Simulation summary

1. CeCrS₃ (Pnma), (010) face, 7.4 Å film: DFT (PBEsol) (remark: doubtful) net moment 0.8 μB per atom
2. TaFe₄Al₃ (P4/mmm): DFT (PBEsol) net moment 0.2 μB per atom
3. VFePt₂ (Pmmn), (100) face, 6.4 Å film: r2SCAN meta-GGA (remark: doubtful) net moment 0.4 μB per atom
4. Ba₂CoB₂O₆ (C2/m), (100) face, 12.5 Å film: r2SCAN meta-GGA (remark: not the ground state) net moment 0.3 μB per atom
5. Co2PtNiAl2 (P4mm), (110) surface, 7.9 Å film: r2SCAN meta-GGA net moment 0.4 μB per atom
6. Fe₃Ni₈ (C2/m): HSE06 hybrid DFT net moment 1.4 μB per atom
7. MnNi₂S₆ (C2/m), ultrathin sheet, 1 layer: MS1 net moment 0.3 μB per atom
8. Ag₂MnCr₂S₆ (C2/m), (010) face, 15.4 Å film: DFT-LDA net moment 0.8 μB per atom